Computed values

PBEsol run on In₄Se₃S (Pm3̄m) finished: DOS within ~0.4 eV of E_F = 0.455 states/eV per atom
PBE0@PBE run on MgZn₄S₅ (100) surface (I4̄), 8.6 Å film finished: calculated band gap = 3.55 eV
GFN1-xTB (tight binding) run on AlIn2GaP4 (Pm) finished: bulk modulus K = 72 GPa
PBE run on ScHf₃ (P6₃/mmc) finished: cell volume per atom = 22.7 A^3/atom